DFT results

* MgO (space group Fm-3m), B on Mg's site next to Ga on Mg's site, charge +1, spin 1/2, about Cs symmetry, nucleus: O with 5 Mg at 1.97 to 2.05 Å, 2.76 Å from the atom with the most spin: hybrid DFT (HSE06) (remark: this charge is never the stable one) principal ¹⁷O hyperfine value (smallest in size) -36.6 MHz, principal ¹⁷O hyperfine value (middle in size) -36.6 MHz, principal ¹⁷O hyperfine value (largest in size) -50.3 MHz, core-polarization part of the isotropic ¹⁷O hyperfine coupling 2.88 MHz
* monoclinic hafnia, technetium on the hafnium site, charge -1, spin 1, about C1 symmetry, nucleus: O with 2 Hf at 2.03 to 2.10 Å and 1 Tc at 2.09 Å, 2.09 Å from the atom with the most spin: hybrid DFT (HSE06) principal ¹⁷O hyperfine value (smallest in size) -2.76 MHz, principal ¹⁷O hyperfine value (middle in size) 3.85 MHz, principal ¹⁷O hyperfine value (largest in size) 5.89 MHz, core-polarization part of the isotropic ¹⁷O hyperfine coupling 1.21 MHz
* monoclinic zirconium dioxide (space group P2$_{1}$/c), silicon–yttrium defect pair ($\mathrm{Si_{Zr}}$–$\mathrm{Y_{Zr}}$), charge 0, spin 1/2, about C1 symmetry, nucleus: O with 3 Zr at 2.12 to 2.27 Å and 1 O at 2.18 Å, with the most spin: hybrid DFT (HSE06) (remark: a lower, rearranged state exists) principal ¹⁷O hyperfine value (smallest in size) 59.7 MHz, principal ¹⁷O hyperfine value (middle in size) 60.1 MHz, principal ¹⁷O hyperfine value (largest in size) -235 MHz, core-polarization part of the isotropic ¹⁷O hyperfine coupling 85.1 MHz
* HZO (HfZrO$_{4}$) (space group Pc), yttrium–yttrium defect pair ($\mathrm{Y_{Hf}}$–$\mathrm{Y_{Zr}}$), polar orthorhombic phase, Hf and Zr in alternate (001) planes, charge -1, spin 1/2, about C1 symmetry, nucleus: O with 2 Hf at 2.05 to 2.28 Å and 1 Zr at 2.18 Å, 2.36 Å from the atom with the most spin: hybrid DFT (HSE06) (remark: this charge is never the stable one) principal ¹⁷O hyperfine value (smallest in size) 4.34 MHz, principal ¹⁷O hyperfine value (middle in size) 5.14 MHz, principal ¹⁷O hyperfine value (largest in size) -124 MHz, core-polarization part of the isotropic ¹⁷O hyperfine coupling 36.9 MHz
* alpha-quartz silicon dioxide (space group P3$_{2}$21), iridium on the silicon site, charge -1, spin 1, about C2 symmetry, nucleus: O with 2 Si at 1.60 to 1.62 Å, 4.34 Å from the atom with the most spin, mean of 2 alike: hybrid DFT (HSE06) principal ¹⁷O hyperfine value (smallest in size) -0.77 MHz, principal ¹⁷O hyperfine value (middle in size) -0.89 MHz, principal ¹⁷O hyperfine value (largest in size) -1.96 MHz, core-polarization part of the isotropic ¹⁷O hyperfine coupling 0.20 MHz
* rutile stannic oxide, nitrogen–antimony defect pair ($\mathrm{N_{O}}$–$\mathrm{Sb_{Sn}}$), charge +1, spin 1/2, about Cs symmetry, nucleus: O with 1 Sb at 2.01 Å and 2 Sn at 2.09 to 2.13 Å, 2.62 Å from the atom with the most spin: hybrid DFT (HSE06) principal ¹⁷O hyperfine value (smallest in size) 2.55 MHz, principal ¹⁷O hyperfine value (middle in size) 6.28 MHz, principal ¹⁷O hyperfine value (largest in size) 7.17 MHz, core-polarization part of the isotropic ¹⁷O hyperfine coupling 0.02 MHz
* cubic Y2O3 (space group Ia-3), interstitial H next to interstitial H, charge +1, spin 1/2, about C1 symmetry, nucleus: O with 4 Y at 2.26 to 2.33 Å and 1 H at 2.33 Å, 2.33 Å from the atom with the most spin: hybrid DFT (HSE06) (remark: this charge is never the stable one) principal ¹⁷O hyperfine value (smallest in size) -8.49 MHz, principal ¹⁷O hyperfine value (middle in size) -8.67 MHz, principal ¹⁷O hyperfine value (largest in size) -58.0 MHz, core-polarization part of the isotropic ¹⁷O hyperfine coupling 14.0 MHz
* tetragonal zirconium orthosilicate (ZrSiO$_{4}$) (space group I4$_{1}$/amd), phosphorus–yttrium defect pair ($\mathrm{P_{Si}}$–$\mathrm{Y_{Zr}}$), charge +1, spin 1/2, about Cs symmetry, nucleus: O with 1 Si at 1.63 Å and 2 Zr at 2.15 to 2.27 Å, 2.72 Å from the atom with the most spin, mean of 2 alike: hybrid DFT (HSE06) principal ¹⁷O hyperfine value (smallest in size) 1.90 MHz, principal ¹⁷O hyperfine value (middle in size) 2.13 MHz, principal ¹⁷O hyperfine value (largest in size) -17.7 MHz, core-polarization part of the isotropic ¹⁷O hyperfine coupling 5.33 MHz
* corundum (aluminum oxide), fluorine–zinc defect pair ($\mathrm{F_{O}}$–$\mathrm{Zn_{Al}}$), charge +1, spin 1/2, about C1 symmetry, nucleus: O with 3 Al at 1.84 to 1.95 Å and 1 Zn at 1.91 Å, 2.78 Å from the atom with the most spin: hybrid DFT (HSE06) principal ¹⁷O hyperfine value (smallest in size) 0.17 MHz, principal ¹⁷O hyperfine value (middle in size) 0.39 MHz, principal ¹⁷O hyperfine value (largest in size) -15.3 MHz, core-polarization part of the isotropic ¹⁷O hyperfine coupling 4.14 MHz
* quartz-type germania, fluorine–hydrogen defect pair ($\mathrm{F_{O}}$–$\mathrm{H_{i}}$), charge +1, spin 1/2, about C1 symmetry, nucleus: O with 1 H at 0.99 Å and 2 Ge at 1.83 to 1.94 Å, 1.94 Å from the atom with the most spin: hybrid DFT (HSE06) (remark: this charge is never the stable one) principal ¹⁷O hyperfine value (smallest in size) -150 MHz, principal ¹⁷O hyperfine value (middle in size) -151 MHz, principal ¹⁷O hyperfine value (largest in size) -188 MHz, core-polarization part of the isotropic ¹⁷O hyperfine coupling 7.13 MHz